Simulation summary

PET-MAD-S 1.6+D3(BJ) (machine-learned potential) predicts that Li2HfF6 (P-31m) has a lattice thermal conductivity (κ_xx + κ_yy + κ_zz)/3 at 300 K of 3.815 W/mK, a phonon thermal conductivity perpendicular to the c-axis at 300 K of 3.442 W/mK, a c-axis lattice thermal conductivity at 300 K of 4.562 W/mK and a Tr(κ_L)/3 at 300 K with zero isotopic mass variance of 3.822 W/mK.
PET-OMAD-S (machine-learned potential) predicts that cubic GaB3N4 (P-43m) has a lattice thermal conductivity (κ_xx + κ_yy + κ_zz)/3 at 300 K of 94.50 W/mK and a Tr(κ_L)/3 at 300 K with zero isotopic mass variance of 105.6 W/mK.
PET-OMat-S (machine-learned potential) gives orthorhombic InGaCdO4 (Imma) a lattice thermal conductivity (κ_xx + κ_yy + κ_zz)/3 at 300 K of 8.746 W/mK and a Tr(κ_L)/3 at 300 K with zero isotopic mass variance of 8.821 W/mK.
PET-OMAD-S (machine-learned potential) predicts that tetragonal CsLiZnS2 (I-4m2) has a lattice thermal conductivity (κ_xx + κ_yy + κ_zz)/3 at 300 K of 2.312 W/mK, a phonon thermal conductivity perpendicular to the c-axis at 300 K of 2.635 W/mK, a c-axis lattice thermal conductivity at 300 K of 1.667 W/mK and a Tr(κ_L)/3 at 300 K with zero isotopic mass variance of 2.348 W/mK.
PBEsol gives TlZnF3 (Pm-3m) a lattice thermal conductivity (κ_xx + κ_yy + κ_zz)/3 at 300 K of 1.732 W/mK and a Tr(κ_L)/3 at 300 K with zero isotopic mass variance of 1.738 W/mK.
PBEsol predicts that hexagonal LiBa2AgAs2 (P-6m2) (remark: doubtful: two programs disagree under PBEsol) has a lattice thermal conductivity (κ_xx + κ_yy + κ_zz)/3 at 300 K of 2.146 W/mK, a phonon thermal conductivity perpendicular to the c-axis at 300 K of 2.457 W/mK, a c-axis lattice thermal conductivity at 300 K of 1.522 W/mK and a Tr(κ_L)/3 at 300 K with zero isotopic mass variance of 2.156 W/mK.
PBEsol gives cubic mercuric telluride (F-43m) (+0.5% biaxial strain in the (110) plane) (remark: doubtful) a lattice thermal conductivity (κ_xx + κ_yy + κ_zz)/3 at 300 K of 2.280 W/mK and a Tr(κ_L)/3 at 300 K with zero isotopic mass variance of 2.290 W/mK. As measured, HgTe (F-43m) has a thermal conductivity of 2 W/(m K) (298 K, undoped).
PET-OMAD-S (machine-learned potential) gives Li2O (Fm-3m) (+1.6% uniaxial strain along [110]) a lattice thermal conductivity (κ_xx + κ_yy + κ_zz)/3 at 300 K of 17.14 W/mK and a Tr(κ_L)/3 at 300 K with zero isotopic mass variance of 17.58 W/mK.
PET-OMAD-S (machine-learned potential) gives wolframite indium niobate a lattice thermal conductivity (κ_xx + κ_yy + κ_zz)/3 at 300 K of 8.697 W/mK and a Tr(κ_L)/3 at 300 K with zero isotopic mass variance of 8.702 W/mK.
PET-MAD-S 1.6 (machine-learned potential) gives tetragonal BaCu2O2 (I41/amd) (at 6 GPa) a lattice thermal conductivity (κ_xx + κ_yy + κ_zz)/3 at 300 K of 2.075 W/mK, a phonon thermal conductivity perpendicular to the c-axis at 300 K of 2.308 W/mK, a c-axis lattice thermal conductivity at 300 K of 1.609 W/mK and a Tr(κ_L)/3 at 300 K with zero isotopic mass variance of 2.081 W/mK.
PET-MAD-S 1.6 (machine-learned potential) gives hexagonal LaCuO2 (P63/mmc) (-0.5% biaxial strain in the (0001) plane) a lattice thermal conductivity (κ_xx + κ_yy + κ_zz)/3 at 300 K of 12.66 W/mK, a phonon thermal conductivity perpendicular to the c-axis at 300 K of 11.06 W/mK, a c-axis lattice thermal conductivity at 300 K of 15.84 W/mK and a Tr(κ_L)/3 at 300 K with zero isotopic mass variance of 12.70 W/mK.
PBEsol gives tetragonal disodium oxide (P42/mnm) a lattice thermal conductivity (κ_xx + κ_yy + κ_zz)/3 at 300 K of 7.374 W/mK, a phonon thermal conductivity perpendicular to the c-axis at 300 K of 6.416 W/mK, a c-axis lattice thermal conductivity at 300 K of 9.291 W/mK and a Tr(κ_L)/3 at 300 K with zero isotopic mass variance of 7.375 W/mK.